Simulation summary

At the r2SCAN level, the Ba-Pt-Cd compound Ba4Pt5Cd (#12) shows a r2SCAN logarithmically averaged phonon energy ħω_log of 7.4 meV and an electron–phonon coupling constant times mean square phonon energy of 11 meV². At the r2SCAN level, the Mg-Zn-Ga compound MgZnGa (#186) shows a r2SCAN logarithmically averaged phonon energy ħω_log of 11.5 meV, an intrinsic London penetration depth calculated with r²SCAN of 32 nm, a clean-limit coherence length (r2SCAN) of 590 nm, a r2SCAN superconducting gap anisotropy on the Fermi surface of 41 % and a r2SCAN product λ⟨ω²⟩ of EPC constant and mean square phonon frequency of 137 meV². According to r2SCAN, Zr5N4 (zirconium nitride) (#87) has a r2SCAN logarithmically averaged phonon energy ħω_log of 27.1 meV, an intrinsic London penetration depth calculated with r²SCAN of 64 nm, a ξ0 (clean limit) of 27 nm, a r2SCAN superconducting gap anisotropy on the Fermi surface of 61 % and a r2SCAN product λ⟨ω²⟩ of EPC constant and mean square phonon frequency of 1099 meV². At the r2SCAN level, Ti4NbN5 (titanium niobium nitride) (#87) shows a r2SCAN logarithmically averaged phonon energy ħω_log of 28.1 meV, an intrinsic London penetration depth calculated with r²SCAN of 41 nm, a clean-limit coherence length (r2SCAN) of 35 nm, a r2SCAN superconducting gap anisotropy on the Fermi surface of 75 % and a r2SCAN product λ⟨ω²⟩ of EPC constant and mean square phonon frequency of 1100 meV². At the r2SCAN level, Sc3TiB8 (scandium titanium boride) (#191) shows a r2SCAN logarithmically averaged phonon energy ħω_log of 54.1 meV and a r2SCAN product λ⟨ω²⟩ of EPC constant and mean square phonon frequency of 1002 meV². At the r2SCAN level, SrCuAl3 (I4mm) shows a r2SCAN logarithmically averaged phonon energy ħω_log of 20.3 meV and a r2SCAN product λ⟨ω²⟩ of EPC constant and mean square phonon frequency of 186 meV². According to r2SCAN, HfTiN2 (hafnium titanium nitride) (#166) has a r2SCAN logarithmically averaged phonon energy ħω_log of 26.7 meV, an intrinsic London penetration depth calculated with r²SCAN of 37 nm, a clean-limit coherence length (r2SCAN) of 51 nm, a r2SCAN superconducting gap anisotropy on the Fermi surface of 49 % and a r2SCAN product λ⟨ω²⟩ of EPC constant and mean square phonon frequency of 1079 meV². At the r2SCAN level, Zr7TaN8 (zirconium tantalum nitride) (#225) shows a r2SCAN logarithmically averaged phonon energy ħω_log of 21.7 meV, an intrinsic London penetration depth calculated with r²SCAN of 36 nm, a clean-limit coherence length (r2SCAN) of 31 nm, a r2SCAN superconducting gap anisotropy on the Fermi surface of 45 % and a r2SCAN product λ⟨ω²⟩ of EPC constant and mean square phonon frequency of 1211 meV². According to r2SCAN, Nb3As2Te2 (#160) has a r2SCAN logarithmically averaged phonon energy ħω_log of 14.6 meV, an intrinsic London penetration depth calculated with r²SCAN of 119 nm, a clean-limit coherence length (r2SCAN) of 82 nm, a r2SCAN superconducting gap anisotropy on the Fermi surface of 65 % and a r2SCAN product λ⟨ω²⟩ of EPC constant and mean square phonon frequency of 199 meV². At the r2SCAN level, Na4F (sodium fluoride) (#166) shows a r2SCAN logarithmically averaged phonon energy ħω_log of 12.9 meV and a r2SCAN product λ⟨ω²⟩ of EPC constant and mean square phonon frequency of 45 meV². At the r2SCAN level, Zr4N3 (zirconium nitride) (#139) shows a r2SCAN logarithmically averaged phonon energy ħω_log of 23.1 meV, an intrinsic London penetration depth calculated with r²SCAN of 61 nm, a ξ0 (clean limit) of 44 nm, a r2SCAN superconducting gap anisotropy on the Fermi surface of 43 % and a r2SCAN product λ⟨ω²⟩ of EPC constant and mean square phonon frequency of 855 meV². At the r2SCAN level, TlBaCu4Se4 (Cmmm) shows a r2SCAN logarithmically averaged phonon energy ħω_log of 7.8 meV and an electron–phonon coupling constant times mean square phonon energy of 49 meV². At the r2SCAN level, Mg2NbB6 (magnesium niobium boride) (#191) shows a r2SCAN logarithmically averaged phonon energy ħω_log of 49.4 meV, an intrinsic London penetration depth calculated with r²SCAN of 45 nm, a clean-limit coherence length (r2SCAN) of 296 nm, a r2SCAN superconducting gap anisotropy on the Fermi surface of 459 % and a r2SCAN product λ⟨ω²⟩ of EPC constant and mean square phonon frequency of 1702 meV². At the r2SCAN level, the La-Pt-Ga compound La4PtGa12 (#229) shows a r2SCAN logarithmically averaged phonon energy ħω_log of 12.7 meV, an intrinsic London penetration depth calculated with r²SCAN of 65 nm, a clean-limit coherence length (r2SCAN) of 3897 nm and a r2SCAN product λ⟨ω²⟩ of EPC constant and mean square phonon frequency of 82 meV². According to r2SCAN, ScTi6B4N5 (#160) has a r2SCAN logarithmically averaged phonon energy ħω_log of 36.9 meV, an intrinsic London penetration depth calculated with r²SCAN of 71 nm, a clean-limit coherence length (r2SCAN) of 136 nm, a r2SCAN superconducting gap anisotropy on the Fermi surface of 49 % and a r2SCAN product λ⟨ω²⟩ of EPC constant and mean square phonon frequency of 1014 meV². According to r2SCAN, Li3CaB6C6 (#162) has a r2SCAN logarithmically averaged phonon energy ħω_log of 60.0 meV, an intrinsic London penetration depth calculated with r²SCAN of 84 nm, a clean-limit coherence length (r2SCAN) of 10 nm, a r2SCAN superconducting gap anisotropy on the Fermi surface of 138 % and a r2SCAN product λ⟨ω²⟩ of EPC constant and mean square phonon frequency of 5051 meV².